HSE06 predicts that monoclinic CFe₂Ge₂ScY(010) in No. 8 (film 7.7 angstroms in thickness) has a magnetic moment of 0.60 μB/atom.

HSE06 gives the (001) surface of CuTa2O6 in P-1 (5.9 Å film) (remark: not the ground state) a magnetic moment of 0.11 μB/atom.

LDA+U predicts that a nanosheet of trigonal CrF₆InSn in No. 143 (2-layer) has a magnetic moment of 0.33 μB/atom.

r²SCAN predicts that Fe5Pt2Ni5 in C2/m has a magnetic moment of 1.59 μB/atom.

GGA-PBEsol predicts that a (101) thin film of Mn₂TaTi₃ (thickness t ≈ 11 Å (ordered-cell indices), Cr substitution at the outermost Mn sites) has a magnetic moment of 0.19 μB/atom.

r²SCAN+D3(BJ) gives GeTiTe3 in R-3 a magnetic moment of 0.11 μB/atom.

HISS predicts that tetragonal Mg₄MnSTe₄(100) in No. 82 (film 9.8 angstroms in thickness) has a magnetic moment of 0.50 μB/atom.

HSE06 gives trigonal BaFe₃O₉Sr₂ in No. 164 a magnetic moment of 0.80 μB/atom.

optPBE-vdW predicts that tetragonal CoCrMn₂ in No. 123 (remark: doubtful) has a magnetic moment of 1.21 μB/atom.

HSE12s gives triclinic Fe₅Mn₂(010) in No. 2 (film 10.6 angstroms in thickness) a magnetic moment of 3.36 μB/atom.

rev-vdW-DF2 predicts that NiC2N2Se2 in C2/m has a magnetic moment of 0.29 μB/atom.

LDA predicts that rhombohedral dicobalt triselenide(0001) in No. 167 (film 5.2 angstroms in thickness) has a magnetic moment of 0.11 μB/atom.

GGA-PBEsol predicts that cubic CoFeTaTi(110) in No. 216 (film 8.4 angstroms in thickness) has a magnetic moment of 0.13 μB/atom.

HSE06 predicts that tetragonal Fe₇Mn(100) in No. 139 (film 9.9 angstroms in thickness) has a magnetic moment of 2.94 μB/atom.

r²SCAN gives trigonal CoFe₂Ni₃(112̄0) in No. 164 (film 4.9 angstroms in thickness) a magnetic moment of 1.72 μB/atom.

HSE06 gives tetragonal Ba₃IrO₇(100) in No. 127 (film 7.8 angstroms in thickness) a magnetic moment of 0.09 μB/atom.

GGA-PBEsol gives tetragonal Co₂Ni₄Zr(101) in No. 139 (film 3.7 angstroms in thickness) a magnetic moment of 0.61 μB/atom.

r²SCAN+rVV10 predicts that orthorhombic In₂MnO₈Te in No. 65 has a magnetic moment of 0.25 μB/atom.

HSE06 gives the (11-20) surface of Ru2Co3Ni in P3m1 (5.2 Å film) (remark: doubtful: the cells may be in different spin or electronic states, so their differences needn't come from the stated change) a magnetic moment of 1.50 μB/atom.

r²SCAN gives orthorhombic Ag₃Co₇ in No. 38 a magnetic moment of 1.32 μB/atom.

r²SCAN predicts that monoclinic BiIr₄O₁₂Y in No. 12 has a magnetic moment of 0.27 μB/atom.

GGA-PBEsol gives the (110) surface of inverse Heusler Fe2CoSi in F-43m (5.9 Å film) a magnetic moment of 1.31 μB/atom.

HSE06 predicts that the (10-10) surface of BaCoO2 in P3121 (11.5 Å film) has a magnetic moment of 0.75 μB/atom.

HSE06 predicts that tetragonal Ru₃Si₂V(110) in No. 123 (film 6.2 angstroms in thickness) has a magnetic moment of 0.10 μB/atom.